- La$_{3}$Y$_{13}$O$_{24}$ (space group P1): r²SCAN (remark: signs depend on the cell's orientation) second-harmonic coefficient (d13) -0.05 pm/V, second-harmonic coefficient (d16) -0.04 pm/V, second-harmonic coefficient (d32) -0.04 pm/V, second-harmonic coefficient (d31) 0.02 pm/V